Task: estimate the G0W0@HSE06 with spin-orbit coupling result for TiMoAl6 (space group P4/mmm).
Answer: E_inv (G0W0, negative for inverted bands) -1.95 eV and energy margin of the class assignment at the G0W0 level 0.04 eV

Task: estimate the G0W0@HSE06 with spin-orbit coupling result for pyrite-type MgTe2 (space group Pa-3).
Answer: E_inv (G0W0, negative for inverted bands) 2.19 eV and energy margin of the class assignment at the G0W0 level 2.19 eV

Q: What does G0W0@HSE06 with spin-orbit coupling give for Si (space group Ia-3)?
A: The E_inv (G0W0, negative for inverted bands) is -0.16 eV and the energy margin of the class assignment at the G0W0 level is 0.04 eV.

Q: What does G0W0@HSE06 with spin-orbit coupling give for Sb2Te2S (space group R-3m)?
A: The E_inv (G0W0, negative for inverted bands) is 0.31 eV and the energy margin of the class assignment at the G0W0 level is 0.31 eV.

Task: estimate the G0W0@HSE06 with spin-orbit coupling result for Ca3Mg4Sn4 (space group Immm).
Answer: E_inv (G0W0, negative for inverted bands) -0.35 eV and energy margin of the class assignment at the G0W0 level 0.35 eV

Q: What does G0W0@HSE06 with spin-orbit coupling give for tetradymite-type Bi2TeSe2?
A: The E_inv (G0W0, negative for inverted bands) is 0.37 eV and the energy margin of the class assignment at the G0W0 level is 0.37 eV.

Q: What does G0W0@HSE06 with spin-orbit coupling give for LaHfRh (space group P4/nmm)?
A: The E_inv (G0W0, negative for inverted bands) is -1.64 eV and the energy margin of the class assignment at the G0W0 level is 0.08 eV.

Task: estimate the G0W0@HSE06 with spin-orbit coupling result for Pb6Se5 (space group C2/m).
Answer: E_inv (G0W0, negative for inverted bands) -0.42 eV and energy margin of the class assignment at the G0W0 level 0.00 eV

Q: What does G0W0@HSE06 with spin-orbit coupling give for In2GeS (space group I-42d)?
A: The E_inv (G0W0, negative for inverted bands) is 0.81 eV and the energy margin of the class assignment at the G0W0 level is 0.81 eV.

Task: estimate the G0W0@HSE06 with spin-orbit coupling result for LaAsTe (space group Pnma).
Answer: E_inv (G0W0, negative for inverted bands) 0.62 eV and energy margin of the class assignment at the G0W0 level 0.62 eV

Task: estimate the G0W0@HSE06 with spin-orbit coupling result for rock salt SnTe (space group Fm-3m).
Answer: E_inv (G0W0, negative for inverted bands) 0.01 eV and energy margin of the class assignment at the G0W0 level 0.01 eV

Task: estimate the G0W0@HSE06 with spin-orbit coupling result for AlGeTe3 (space group P-31m).
Answer: E_inv (G0W0, negative for inverted bands) 1.86 eV and energy margin of the class assignment at the G0W0 level 1.86 eV

Q: What does G0W0@HSE06 with spin-orbit coupling give for Sb2Se2S (space group R-3m)?
A: The E_inv (G0W0, negative for inverted bands) is 0.37 eV and the energy margin of the class assignment at the G0W0 level is 0.37 eV.

Q: What does G0W0@HSE06 with spin-orbit coupling give for La7PBr12 (space group R-3)?
A: The E_inv (G0W0, negative for inverted bands) is 0.25 eV and the energy margin of the class assignment at the G0W0 level is 0.25 eV.

Q: What does G0W0@HSE06 with spin-orbit coupling give for Mg2CdTe3 (space group I-4m2)?
A: The E_inv (G0W0, negative for inverted bands) is 3.04 eV and the energy margin of the class assignment at the G0W0 level is 3.04 eV.

Q: What does G0W0@HSE06 with spin-orbit coupling give for MgHgSn2As4 (space group I-4)?
A: The E_inv (G0W0, negative for inverted bands) is 0.45 eV and the energy margin of the class assignment at the G0W0 level is 0.45 eV.

Q: What does G0W0@HSE06 with spin-orbit coupling give for In4As3P (space group P-43m)?
A: The E_inv (G0W0, negative for inverted bands) is 0.66 eV and the energy margin of the class assignment at the G0W0 level is 0.66 eV.

Task: estimate the G0W0@HSE06 with spin-orbit coupling result for Lu2SiI2 (space group R-3m).
Answer: E_inv (G0W0, negative for inverted bands) 1.12 eV and energy margin of the class assignment at the G0W0 level 1.12 eV

Q: What does G0W0@HSE06 with spin-orbit coupling give for MgNb2N3 (space group P63/mcm)?
A: The E_inv (G0W0, negative for inverted bands) is -0.21 eV and the energy margin of the class assignment at the G0W0 level is 0.14 eV.

Q: What does G0W0@HSE06 with spin-orbit coupling give for In4Sb3As (space group P-43m)?
A: The E_inv (G0W0, negative for inverted bands) is 0.05 eV and the energy margin of the class assignment at the G0W0 level is 0.05 eV.

Q: What does G0W0@HSE06 with spin-orbit coupling give for Sr3Ga2As4 (space group C2/c)?
A: The E_inv (G0W0, negative for inverted bands) is 1.89 eV and the energy margin of the class assignment at the G0W0 level is 1.89 eV.

Q: What does G0W0@HSE06 with spin-orbit coupling give for chalcopyrite AgGaTe2?
A: The E_inv (G0W0, negative for inverted bands) is 1.28 eV and the energy margin of the class assignment at the G0W0 level is 1.28 eV.

Task: estimate the G0W0@HSE06 with spin-orbit coupling result for MgNiGe (space group Pnma).
Answer: E_inv (G0W0, negative for inverted bands) -0.36 eV and energy margin of the class assignment at the G0W0 level 0.36 eV